{"compound": "ordered Cs0.5Rb0.5K2TeH", "space_group": "I4/mmm", "system": "-3% uniaxial strain along [110]", "method": "PBEsol", "strain energy [meV/atom]": 2.713, "σ_uniaxial (tensile > 0) [GPa]": -0.913}
{"compound": "gallium monosulfide", "space_group": "R-3m", "system": "-3% uniaxial strain along [11-20]", "method": "LDA", "strain energy [meV/atom]": 6.681, "σ_uniaxial (tensile > 0) [GPa]": -3.572}
{"compound": "TeSe2", "space_group": "C2", "system": "-3% uniaxial strain along [010], other dimensions held", "method": "rVV10", "remark": "doubtful: it relaxed to a cell whose proportions differ from the given one's by over 8%", "strain energy [meV/atom]": 3.576, "σ_uniaxial (tensile > 0) [GPa]": -1.324}
{"compound": "Cd2Si2PSbAs2", "space_group": "C2", "system": "+2% uniaxial strain along [010]", "method": "mBEEF", "strain energy [meV/atom]": 2.006, "σ_uniaxial (tensile > 0) [GPa]": 1.395}
{"compound": "tetragonal SrTiO3", "space_group": "I4/mcm", "system": "-1% uniaxial strain along [100]", "method": "PET-MAD-S 1.6 (machine-learned potential)", "strain energy [meV/atom]": 0.994, "σ_uniaxial (tensile > 0) [GPa]": -2.692}
{"compound": "KLuSe2", "space_group": "P-3m1", "system": "+2% biaxial strain in the (10-10) plane, other dimensions held", "method": "PET-MAD-S 1.6 (machine-learned potential)", "strain energy [meV/atom]": 6.577, "mean in-plane stress (negative in compression) [GPa]": 1.804}
{"compound": "CdIn2GeSbAs3", "space_group": "Cm", "system": "+0.75% uniaxial strain along [010]", "method": "B3LYP+SOC", "strain energy [meV/atom]": 0.336, "σ_uniaxial (tensile > 0) [GPa]": 0.475}
{"compound": "PbCdSn2Se4", "space_group": "P2/m", "system": "+1.6% biaxial strain in the (001) plane, other dimensions held", "method": "HISS", "remark": "doubtful: the cells may be in different spin or electronic states, so their differences needn't come from the stated change", "strain energy [meV/atom]": 3.320, "mean in-plane stress (negative in compression) [GPa]": 1.331}
{"compound": "ordered In0.5Al0.5P0.75Sb0.25", "space_group": "R3m", "system": "+2% biaxial strain in the (11-20) plane, other dimensions held", "method": "r2SCAN", "strain energy [meV/atom]": 10.05, "mean in-plane stress (negative in compression) [GPa]": 3.058}
{"compound": "GaBP2", "space_group": "P-4m2", "system": "+0.5% uniaxial strain along [001]", "method": "PBEsol", "strain energy [meV/atom]": 0.218, "σ_uniaxial (tensile > 0) [GPa]": 0.949}
{"compound": "trigonal elemental selenium", "system": "+1.6% biaxial strain in the (11-20) plane, other dimensions held", "method": "r2SCAN+D3(BJ)", "strain energy [meV/atom]": 2.919, "mean in-plane stress (negative in compression) [GPa]": 1.131}
{"compound": "L21 Co2FeAl", "system": "-3.6% uniaxial strain along [001], other dimensions held", "method": "EAM (force field)", "strain energy [meV/atom]": 11.59, "σ_uniaxial (tensile > 0) [GPa]": -8.651}
{"compound": "TiAl2", "space_group": "Cmmm", "system": "-3% biaxial strain in the (100) plane", "method": "PET-MAD-S 1.6 (machine-learned potential)", "strain energy [meV/atom]": 19.70, "mean in-plane stress (negative in compression) [GPa]": -7.089}
{"compound": "BeSe", "space_group": "P4/nmm", "system": "+1% uniaxial strain along [100], other dimensions held", "method": "LDA", "strain energy [meV/atom]": 0.616, "σ_uniaxial (tensile > 0) [GPa]": 1.300}
{"compound": "BC8 elemental silicon", "system": "-1.5% uniaxial strain along [001]", "method": "TPSS", "strain energy [meV/atom]": 2.049, "σ_uniaxial (tensile > 0) [GPa]": -2.229}
{"compound": "La4N2S3", "space_group": "C2/c", "system": "+1.5% uniaxial strain along [010]", "method": "PET-MAD-S 1.6 (machine-learned potential)", "strain energy [meV/atom]": 1.561, "σ_uniaxial (tensile > 0) [GPa]": 1.405}
{"compound": "MgHgZnSe3", "space_group": "P3m1", "system": "-1% biaxial strain in the (11-20) plane", "method": "PBEsol", "strain energy [meV/atom]": 1.319, "mean in-plane stress (negative in compression) [GPa]": -0.815}
{"compound": "ordered In0.75Ga0.25P0.75As0.25", "space_group": "Pm", "system": "-0.75% biaxial strain in the (001) plane", "method": "PBEsol", "strain energy [meV/atom]": 1.148, "mean in-plane stress (negative in compression) [GPa]": -1.001}
{"compound": "zinc-blende ZnO", "system": "-2.4% uniaxial strain along [110], other dimensions held", "method": "r2SCAN", "strain energy [meV/atom]": 4.810, "σ_uniaxial (tensile > 0) [GPa]": -5.484}
{"compound": "zinc-blende gallium(III) antimonide", "space_group": "F-43m", "system": "+4.5% shear strain between [110] and [001]", "method": "r2SCAN", "strain energy [meV/atom]": 7.907, "σ_shear [GPa]": 1.948}
{"compound": "silver aluminum diselenide", "space_group": "P3m1", "system": "+0.5% uniaxial strain along [1-100]", "method": "r2SCAN", "strain energy [meV/atom]": 0.121, "σ_uniaxial (tensile > 0) [GPa]": 0.400}
{"compound": "rock-salt barium monoxide", "space_group": "Fm-3m", "system": "+1% biaxial strain in the (001) plane", "method": "PBEsol", "strain energy [meV/atom]": 1.754, "mean in-plane stress (negative in compression) [GPa]": 1.421}
{"compound": "ordered In0.5Ga0.5S", "space_group": "R3m", "system": "-2% biaxial strain in the (0001) plane", "method": "r2SCAN+D3(BJ)", "strain energy [meV/atom]": 7.936, "mean in-plane stress (negative in compression) [GPa]": -2.661}
{"compound": "Zn3SSeTe", "space_group": "Cm", "system": "+2.25% shear strain between [001] and [010]", "method": "Stillinger-Weber (force field)", "strain energy [meV/atom]": 1.500, "σ_shear [GPa]": 0.906}
{"compound": "Ag2CdGeSeTe3", "space_group": "Cm", "system": "-1% uniaxial strain along [100]", "method": "SG4", "strain energy [meV/atom]": 0.355, "σ_uniaxial (tensile > 0) [GPa]": -0.366}
{"compound": "Mg2Al2S2Se3", "space_group": "P-3m1", "system": "-4.5% uniaxial strain along [1-100], other dimensions held", "method": "r2SCAN+D3(BJ)", "strain energy [meV/atom]": 15.98, "σ_uniaxial (tensile > 0) [GPa]": -5.355}
{"compound": "RaS2", "space_group": "C2/c", "system": "+1.6% biaxial strain in the (001) plane, other dimensions held", "method": "PBEsol", "strain energy [meV/atom]": 3.561, "mean in-plane stress (negative in compression) [GPa]": 1.139}
{"compound": "Li2Mg2TlGaO6", "space_group": "C2", "system": "+1.5% biaxial strain in the (001) plane", "method": "r2SCAN+D3(BJ)", "strain energy [meV/atom]": 4.129, "mean in-plane stress (negative in compression) [GPa]": 4.399}
{"compound": "LaPdGe2Si", "space_group": "I4mm", "system": "+1% biaxial strain in the (100) plane", "method": "r2SCAN", "remark": "doubtful", "strain energy [meV/atom]": 0.951}
{"compound": "AsTe2", "space_group": "C2/m", "system": "+1.5% shear strain between [001] and [010]", "method": "PBEsol", "strain energy [meV/atom]": 0.089, "σ_shear [GPa]": 0.083}
{"compound": "ordered Hg0.2Cd0.8Se0.2Te0.8", "space_group": "R3m", "system": "+0.75% biaxial strain in the (0001) plane", "method": "LDA", "strain energy [meV/atom]": 0.893, "mean in-plane stress (negative in compression) [GPa]": 0.587}
{"compound": "ordered Mg0.75Cd0.25Te", "space_group": "P-43m", "system": "-1% uniaxial strain along [111]", "method": "PBEsol", "strain energy [meV/atom]": 0.480, "σ_uniaxial (tensile > 0) [GPa]": -0.435}